MnPt7Ge2 (I4/mmm, #139)
functional: r2SCAN
remark: metallic, and in good metals electrons carry most of the heat
K/μ: 3.30
longitudinal speed of sound: 4.22 km s⁻¹
shear-wave speed cs: 1.96 km s⁻¹
mean sound speed: 2.21 km s⁻¹
Debye temperature TD: 261 K
κL,min: 0.71 W/mK

Ti4SnBiN2 (P-6m2, #187)
functional: r2SCAN
remark: metallic, and in good metals electrons carry most of the heat
K/μ: 2.05
longitudinal speed of sound: 5.53 km s⁻¹
shear-wave speed cs: 3.01 km s⁻¹
mean sound speed: 3.35 km s⁻¹
Debye temperature TD: 405 K
κL,min: 1.1 W/mK

SrNiCu (P-6m2, #187)
functional: r2SCAN
remark: metallic, and in good metals electrons carry most of the heat
K/μ: 2.11
longitudinal speed of sound: 4.23 km s⁻¹
shear-wave speed cs: 2.28 km s⁻¹
mean sound speed: 2.54 km s⁻¹
Debye temperature TD: 275 K
κL,min: 0.65 W/mK

Ba2Pd6PtSb (C2/m, #12)
functional: r2SCAN
remark: metallic, and in good metals electrons carry most of the heat
K/μ: 2.49
longitudinal speed of sound: 3.66 km s⁻¹
shear-wave speed cs: 1.87 km s⁻¹
mean sound speed: 2.09 km s⁻¹
Debye temperature TD: 220 K
κL,min: 0.51 W/mK

In8Sn (I4/mmm, #139)
functional: r2SCAN
remark: metallic, and in good metals electrons carry most of the heat
K/μ: 7.75
longitudinal speed of sound: 2.63 km s⁻¹
shear-wave speed cs: 0.87 km s⁻¹
mean sound speed: 0.99 km s⁻¹
Debye temperature TD: 99 K
κL,min: 0.28 W/mK

NiIn2S4 (Imma)
functional: r2SCAN
K/μ: 2.48
longitudinal speed of sound: 5.16 km s⁻¹
shear-wave speed cs: 2.64 km s⁻¹
mean sound speed: 2.96 km s⁻¹
Debye temperature TD: 320 K
κL,min: 0.77 W/mK

MgHg4Se5 (I-4m2, #119)
functional: r2SCAN+rVV10
K/μ: 3.83
longitudinal speed of sound: 3.08 km s⁻¹
shear-wave speed cs: 1.36 km s⁻¹
mean sound speed: 1.53 km s⁻¹
Debye temperature TD: 149 K
κL,min: 0.35 W/mK

MgNi2IrB (P4/mmm, #123)
functional: r2SCAN
remark: metallic, and in good metals electrons carry most of the heat
K/μ: 2.04
longitudinal speed of sound: 5.73 km s⁻¹
shear-wave speed cs: 3.12 km s⁻¹
mean sound speed: 3.48 km s⁻¹
Debye temperature TD: 452 K
κL,min: 1.3 W/mK

V2O3F3 (P1)
functional: r2SCAN+U
K/μ: 0.70
longitudinal speed of sound: 5.17 km s⁻¹
shear-wave speed cs: 3.62 km s⁻¹
mean sound speed: 3.93 km s⁻¹
Debye temperature TD: 506 K
κL,min: 1.3 W/mK

ZrRu5Ga4 (P4/mmm, #123)
functional: r2SCAN
remark: metallic, and in good metals electrons carry most of the heat
K/μ: 2.22
longitudinal speed of sound: 5.80 km s⁻¹
shear-wave speed cs: 3.08 km s⁻¹
mean sound speed: 3.44 km s⁻¹
Debye temperature TD: 422 K
κL,min: 1.1 W/mK

Ba3Rh2RuO9 (R3m, #160)
functional: r2SCAN
K/μ: 2.36
longitudinal speed of sound: 4.97 km s⁻¹
shear-wave speed cs: 2.59 km s⁻¹
mean sound speed: 2.89 km s⁻¹
Debye temperature TD: 359 K
κL,min: 0.98 W/mK

FeAl5 (I4/mcm, #140)
functional: r2SCAN
remark: metallic, and in good metals electrons carry most of the heat
K/μ: 1.79
longitudinal speed of sound: 7.05 km s⁻¹
shear-wave speed cs: 3.99 km s⁻¹
mean sound speed: 4.43 km s⁻¹
Debye temperature TD: 527 K
κL,min: 1.3 W/mK

LiLaBi2 (P4/nmm, #129)
functional: r2SCAN+rVV10
remark: metallic, and in good metals electrons carry most of the heat
K/μ: 1.74
longitudinal speed of sound: 3.11 km s⁻¹
shear-wave speed cs: 1.78 km s⁻¹
mean sound speed: 1.97 km s⁻¹
Debye temperature TD: 193 K
κL,min: 0.40 W/mK

CuCo4GaS8 (F-43m)
functional: r2SCAN
K/μ: 1.82
longitudinal speed of sound: 6.57 km s⁻¹
shear-wave speed cs: 3.70 km s⁻¹
mean sound speed: 4.12 km s⁻¹
Debye temperature TD: 492 K
κL,min: 1.3 W/mK

NiIr2S4 (Fd-3m, #227)
functional: r2SCAN
K/μ: 2.24
longitudinal speed of sound: 4.30 km s⁻¹
shear-wave speed cs: 2.28 km s⁻¹
mean sound speed: 2.55 km s⁻¹
Debye temperature TD: 297 K
κL,min: 0.76 W/mK

LaPdCd (P-62m, #189)
functional: r2SCAN
remark: metallic, and in good metals electrons carry most of the heat
K/μ: 3.13
longitudinal speed of sound: 3.62 km s⁻¹
shear-wave speed cs: 1.71 km s⁻¹
mean sound speed: 1.93 km s⁻¹
Debye temperature TD: 199 K
κL,min: 0.47 W/mK